Simulation summary

compound & symmetry & case & lab value & theory & calculated band-gap energy [eV] \\
\hline
cubic copper nitride & - & +3% strain along [111], no Poisson relaxation & unstrained Cu3N (Pm-3m): band gap 1.75 eV & DFT-HSE06 & 1.03 \\
Al2 As2 Ga1 In1 Sb2 & Pm & ε_biax = +1.5% in the (010) plane, all other strains zero & - & GW (G₀W₀@r2SCAN) & 0.73 \\
Lu4 N2 O3 & C2/m & in the La4N2O3 lattice & - & DSH+SOC & 3.24 \\
silver aluminum gallium oxide (Ag3Al2GaO6) & C2/m & - & - & DFT-HSE06 & 2.61 \\
SrCaAg2Ni2Si4 & C222 & - & - & DFT-HSE06 & 0.00 \\
As1 C2 S1 Zr4 & P-6m2 & - & - & HSEsol & 0.00 \\
sodium molybdenum aluminum fluoride (NaMoAl2F6) & Fm-3m & - & - & optB86b-vdW & 0.52 \\
BaNbAuAs2 & I-4m2 & on the lattice of BaNbNiAs2 & - & AM05 & 0.00 \\